Calculated properties

With HSE06@PBE, we obtain for a (100)-oriented tetragonal HfO$_2$ surface (5.4 Å film) a calculated smallest direct gap of 4.297 eV. Measurements on bulk HfO2 (phase not stated) find a smallest direct gap of 5.9 eV.

With HSE03, we obtain for Ge$_{18}$SnSi (Cm, No. 8) a calculated energy gap of 0.56 eV.

With MS2, we obtain for Si2GeC (P-4m2) a cell volume per atom of 15.1 Å³ per atom.

Calculations on a neutral O monovacancy (next to 3 Ga and 1 Mg) in inverse spinel MgGa$_2$O$_4$ (Imma, No. 74) (28-atom cell, from the pure elements) with DFT-r2SCAN yield an energy of formation of 5.41 eV.

With DFT (LDA), we obtain for La$_2$Si$_3$O$_9$ (P6$_3$/m, No. 176) a calculated largest spacing between adjacent energy levels near the Fermi level of 4.408 eV and a calculated E$_{LUMO}$ − E$_{HOMO}$ of 4.408 eV.

With DFT-PBE, we obtain for a slab model of the (0001) surface of Sb (about 15 Å thick, with Ge for the outermost Sb) an E$_{vac}$ − E$_F$ of 4.53 eV.

With MACE-MPA-0 (machine-learned potential), we obtain for a substitutional Pb impurity at the Tl site in Li$_3$TlTe$_3$ (Pm$\bar{3}$m, No. 221) (1 in 8) an energy of substitution of -0.12 eV.

With PBE+D3, we obtain for a freestanding sheet of InSbSTe$_2$ (R3m, No. 160) (2 layers) (remark: doubtful) an IP of 5.28 eV.

Calculations on a (001)-oriented Nb$_2$VSi$_6$ surface (C222, No. 21) (19.5 Å film) with DFT-r2SCAN (remark: doubtful: it includes the strain energy of another functional's geometry) yield a surface energy of 2.27 J m-2.

Calculations on the (100) surface of CoNi2Si6 (I4/mmm) (3.8 Å film) with DFT-r2SCAN yield a surface energy of 1.64 J m-2.

With DFT-PBE, we obtain for CuAgBr2 (P-4m2) a cell volume per atom of 27.1 Å³ per atom.

Calculations on a neutral C monovacancy in rock-salt TaC (Fm$\bar{3}$m, No. 225) (32-atom cell) with DFT-r2SCAN yield a mean radial shift ⟨Δr⟩ of the defect's first neighbours (negative if inward) of 0.020 Å and a maximum displacement of a host atom from its unrelaxed position of 0.020 Å.